Calculated properties

O-precovered Ru(0001) (0.25 ML, hcp sites, 2×2), surface Ru atom (bonded to 9 Ru, and to O of the adsorbate; 1.2 Å below the adsorbate-free surface's top heavy atom; one of 3 alike) beside reacted RuO4 (split into O2Ru (on Ru) and 2 × O (on Ru)), θ = 0.99 nm⁻²
functional: r2SCAN+rVV10
remark: other products may be lower
shortest Ru–Ru bond length: 2.58 Å
largest bonded Ru–Ru distance: 2.72 Å
r(Ru_surf–O_ads): 1.92 Å